DFT results

crystal  case  functional  Y 5s share of the orbital emptied by vertical ionization [%]  Y 4d share of the orbital emptied by vertical ionization [%]  share of the orbital emptied by vertical ionization that lies outside the free atoms' occupied shells [%]  root-mean-square radius of the orbital emptied by vertical ionization [Å]
gaseous Y(iPr-fmd)  name: (N,N'-diisopropylformamidinato)yttrium  ωB97M-V//ωB97X-D3(BJ)  77  10  8  2.3
gaseous YI  name: yttrium monoiodide  ωB97M-V//ωB97X-D3(BJ)  79  12  7  2.1
gaseous Y(OMe)2  name: dimethoxoyttrium  ωB97M-V//ωB97X-D3(BJ)  72  13  13  2.1
gaseous YF  name: yttrium monofluoride  ωB97M-V//ωB97X-D3(BJ)  88  6  5  2.1
gaseous Y(SH)  name: (sulfanyl)yttrium  ωB97M-V//ωB97X-D3(BJ)  81  11  6  2.1
gaseous Y(OMe)  name: methoxoyttrium  ωB97M-V//ωB97X-D3(BJ)  88  6  5  2.2
gaseous Y(iPr-fmd)2  name: bis(N,N'-diisopropylformamidinato)yttrium  ωB97M-V//ωB97X-D3(BJ)  42  37  15  2.0